DFT results

Task: estimate the r2SCAN result for an O atom (bonded to 1 Ga and 3 Zn; 2.31 Å from the defect) at an O vacancy (charge +2; the missing O was bonded to 1 In, 1 Ga and 2 Zn; nearest metals Zn at 2.1 Å, Zn at 2.2 Å, Ga at 2.2 Å, In at 2.3 Å and Ga at 2.9 Å) in a-InGaZnO4 obtained at a quenching rate of 3 K ps⁻¹ (remark: not checked against measurements; a learned potential made the glass; without the cell's charged background, about 0.2 eV higher per unit of positive charge; with the core hole its sign may differ).
Answer: O 1s BE shift (initial state only) vs. mean O BE of the defect-free film 0.94 eV and initial-state O 1s core-level binding energy shift relative to the same atom in the defect-free structure 0.67 eV